Calculated properties

r2SCANh run on ilmenite-type TiMgO3 finished: theoretical band gap = 4.99 eV; vs experiment: band gap = 3.7 eV (298 K)
HSE06@PBE run on ordered Cd0.75Zn0.25Te0.5Se0.5 in Amm2, -3.6% uniaxial strain along [001] finished: theoretical band gap = 1.25 eV
GW (G0W0@PBE) run on cubic CsPbBr3 in Pm-3m, at 2 GPa finished: theoretical band gap = 2.30 eV
HSE06@PBE run on beta-GaNaO2 finished: theoretical band gap = 4.64 eV